Computed values

transition-state theory on RPBE//r2SCAN+rVV10 predicts that the reaction O-W(NtBu)2(NMe2)* + N2H4 → O-W(NtBu)2(NHNH2)* + HNMe2 (co-reactant's ligand exchange; following O-H* + W(NtBu)2(NMe2)2 → O-W(NtBu)2(NMe2)* + HNMe2; the grafted W is bonded to one O of the surface) on α-cristobalite SiO₂(101) surface with 4.9 single silanol groups/nm² (calculated in a cell of 1.63 square nanometers) (remark: r2SCAN+rVV10 missed its lab check on barriers; a higher saddle may lie on the way; a lower path may exist) has a log10 of the reaction rate per free site (s⁻¹) from the gas phase at 1 Torr and 100 °C of -17.3, a log10 of the reaction rate per free site (s⁻¹) from the gas phase at 1 Torr and 200 °C of -13.3, a log10 of the reaction rate per free site (s⁻¹) from the gas phase at 1 Torr and 300 °C of -10.7 and a log10 of the reaction rate per free site (s⁻¹) from the gas phase at 1 Torr and 400 °C of -8.9.